{"formula": "As1 Cd1 Na1 O4", "sg": "I4̄, tetragonal", "xc": "PBEsol", "formation energy [eV/atom]": -1.41}
{"formula": "SrPd7", "sg": "Fm-3m", "xc": "r2SCAN", "formation energy [eV/atom]": -0.18}
{"formula": "Ti3NiRh2", "sg": "P4/mmm", "xc": "HSE06", "formation energy [eV/atom]": -0.70}
{"formula": "Ag1 S2 Y1", "sg": "P2/m, monoclinic", "xc": "PET-OMAD-S (machine-learned potential)", "formation energy [eV/atom]": -1.37}
{"formula": "Mg1 Te6 Zn5", "sg": "P3m1, trigonal", "xc": "WC", "remark": "doubtful: it includes the strain energy of another functional's geometry", "formation energy [eV/atom]": -0.46}
{"formula": "Mg1 Pb2 S4 Sn1", "sg": "P2/m, monoclinic", "xc": "TM", "formation energy [eV/atom]": -0.76}
{"formula": "NbAgRu", "sg": "P63/mmc", "xc": "MACE-MPA-0 (machine-learned potential)", "formation energy [eV/atom]": 0.35}
{"formula": "Fe3 Li2 Na1 O6", "sg": "C2/m, monoclinic", "xc": "r2SCAN", "formation energy [eV/atom]": -1.81}
{"formula": "Ca2 Hf1 S4", "sg": "I4/mmm, tetragonal", "xc": "r2SCAN", "formation energy [eV/atom]": -1.95}
{"formula": "Bi1 La1 O2 Te1", "sg": "I4mm, tetragonal", "xc": "r2SCAN", "formation energy [eV/atom]": -2.11}
{"formula": "As2 Cu2 Eu1 Sr1", "sg": "P3̄m1, trigonal", "xc": "PBEsol", "formation energy [eV/atom]": -0.85}
{"formula": "As1 Nb1 Sb3 Ta3", "sg": "Cm, monoclinic", "xc": "r2SCAN", "formation energy [eV/atom]": -0.19}
{"formula": "Ga1 La2 Te1", "sg": "Cmcm, orthorhombic", "xc": "LDA", "remark": "doubtful: it includes the strain energy of another functional's geometry", "formation energy [eV/atom]": -1.04}
{"formula": "As1 P1 Rb2 Se6", "sg": "Imm2, orthorhombic", "xc": "r2SCAN", "formation energy [eV/atom]": -0.58}
{"formula": "Cd1 Mg2", "sg": "C2/c, monoclinic", "xc": "LDA", "formation energy [eV/atom]": -0.10}
{"formula": "Hf1 S3 Se7 Zr4", "sg": "P3m1, trigonal", "xc": "r2SCAN+rVV10", "formation energy [eV/atom]": -1.66}
{"formula": "Ba4Pd4TeSe3", "sg": "Imm2", "xc": "r2SCAN", "formation energy [eV/atom]": -1.41}
{"formula": "C1 Cu2 Sc2", "sg": "R3̄m, rhombohedral", "xc": "HSE06", "remark": "doubtful: it includes the strain energy of another functional's geometry", "formation energy [eV/atom]": -0.24}
{"formula": "Ru2CuZn", "sg": "P4mm", "xc": "r2SCAN+rVV10", "formation energy [eV/atom]": 0.00}
{"formula": "Ag2 Ge1 S2 Te1", "sg": "Imm2, orthorhombic", "xc": "SCAN", "remark": "doubtful: it includes the strain energy of another functional's geometry", "formation energy [eV/atom]": -0.21}
{"formula": "BaZnO2", "sg": "Cmcm", "xc": "LDA", "formation energy [eV/atom]": -2.47}
{"formula": "Cu1 Ga1 Rh1 Ti1", "sg": "F4̄3m, cubic", "xc": "r2SCAN", "formation energy [eV/atom]": -0.56}
{"formula": "Ge1 Sb1 Se3", "sg": "R3̄, rhombohedral", "xc": "HSE06+D3(BJ)", "formation energy [eV/atom]": -0.27}
{"formula": "La1 S4 Tl2 Y1", "sg": "P2/m, monoclinic", "xc": "BEEF-vdW", "formation energy [eV/atom]": -1.62}